A top In atom (originally bonded to 5 O) carrying 1 OiPr (the surface has 1 H on its O atoms) on clean In2O3(111) surface of the bixbyite phase (1.78 nm² slab cell) was studied in r2SCAN+rVV10 (remark: a state may be metastable), where its outward movement of the In atom equals -0.06 Å and its number of remaining In–surface bonds equals 4.